DFT results

Compound, Space group, Case, Functional, Remark, Result
CeN, Fm-3m, "(110) surface, 7.1 Å film", optPBE-vdW, -, work function 2.67 eV
orthorhombic Rb2CoSe2, "Ibam, orthorhombic", "Fe_Co, substitution level 1/6", PBE0, not the ground state, computed widest gap near the Fermi level 3.131 eV; computed gap between filled and empty levels 3.131 eV; net spin moment of the cell 19 μB; largest spin moment on one atom 3.630 μB
trigonal Sc3Pt2(10-10) surface, "P-3m1, trigonal", film 3.9 angstroms in thickness, SCAN+rVV10, -, work function 3.56 eV
monoclinic Pt2Ni2Cu5Al(100) surface, "C2, monoclinic", film 4.2 angstroms in thickness, r2SCAN+rVV10, -, computed band gap 0.00 eV
orthorhombic Ba2Si (dibarium silicide), "Pnma, orthorhombic", "(001) surface plane, film 19.9 angstroms in thickness", r2SCAN+D3(BJ), -, ionization energy 1.96 eV
cubic Fe2CoAl, "F-43m, cubic", "Si_Al, substitution level 1/8", DFT (PBEsol), "doubtful: the average over energy may be far from the value at the Fermi level itself, and can even change the other way", spin polarisation near the Fermi level -0.66 %
monoclinic In3GaAlAsSb4, "Pm, monoclinic", -, HSE06 hybrid DFT, doubtful: it includes the strain energy of another functional's geometry, energy of mixing from In4AlAsSb4 and Ga4AlAsSb4 in the R3m structure 12.41 meV/atom
trigonal PtPbAsO6, "P312, trigonal", "neutral Pb_i, relative to the pure elements, supercell of 27 atoms", r2SCAN meta-GGA, -, formation energy 0.82 eV
rhombohedral AuBi2As, "R3m, rhombohedral", "Sn_Bi (site 1 of 2), with 12.5% tin", r2SCAN meta-GGA, -, density of states within about 0.4 eV of the Fermi level 0.440 states/eV per atom
rhombohedral Sc8C3Se4O, "R-3m, rhombohedral", -, r2SCAN+SOC, -, density of states within about 0.4 eV of the Fermi level 0.284 states/eV per atom
tetragonal ZrTiFe2(110) surface, "P4/mmm, tetragonal", film 8.5 angstroms in thickness, DFT (PBEsol), -, work function 4.22 eV
hexagonal Be2Hf(11-20) surface, "P6/mmm, hexagonal", film 11.3 angstroms in thickness, HSE06 hybrid DFT, -, density of states within about 0.2 eV of the Fermi level 0.616 states/eV per atom